Simulation summary

* bare m-HfO2(-111) surface, F atom (bonded to C; one of 3 alike) of intact adsorbed CF3COOH, coverage = 0.76/nm2: r2SCAN+rVV10 (remark: at best metastable, as a reacted form is lower; a bond of the surface opens) interatomic distance between bonded F and C atoms 1.34 Å, vertical distance above the highest heavy atom of the adsorbate-free surface 2.6 Å
* 4H-SiC (space group P6_3mc), F interstitial neighboring a vacancy on the Si sublattice, polytype 4H, total charge Q = -1, local symmetry Cs: HSE06 at r2SCAN's lattice (remark: the ground state's spin is unsure) F-C bond distance at the defect site 1.419 Å
* clean Cu2O(111) surface, F atom (in C2F3O2; bonded to C; one of 3 alike) of reacted CF3COOH (split into C2F3O2 (on Cu) and H (on O)), coverage = 0.81/nm2: r2SCAN+rVV10 (remark: another termination may be more stable; the surface is metastable, as it has a lower form; includes a rearrangement of the slab; other products may be lower) interatomic distance between bonded F and C atoms 1.34 Å, vertical distance above the highest heavy atom of the adsorbate-free surface 3.8 Å
* H/Ru(0001) (1 ML, fcc hollow), F atom (bonded to C; one of 2 alike) of intact adsorbed CF2, coverage = 0.99/nm2: r2SCAN+rVV10 (remark: at best metastable, as a reacted form is lower; a bond of the surface opens) interatomic distance between bonded F and C atoms 1.35 Å, vertical distance above the highest heavy atom of the adsorbate-free surface 2.8 Å
* (111) face of TiN with NH filling all positions of the missing next nitrogen layer, F atom (bonded to C; one of 6 alike) of intact adsorbed hexafluoroacetylacetone (enol), coverage = 1.08/nm2: r2SCAN+rVV10 (remark: an idealized termination; a bond of the surface opens) interatomic distance between bonded F and C atoms 1.36 Å, vertical distance above the highest heavy atom of the adsorbate-free surface 3.2 Å
* fluorinated bixbyite In2O3(111) slab with 3.4 bridge-site F atoms per nm² of surface, F atom (in C5HF6O2; bonded to C; one of 6 alike) of reacted hexafluoroacetylacetone (enol) (split into C5HF6O2 (on In) and H (on O)), coverage = 0.56/nm2: r2SCAN+rVV10 (remark: other products may be lower) interatomic distance between bonded F and C atoms 1.34 Å, vertical distance above the highest heavy atom of the adsorbate-free surface 1.9 Å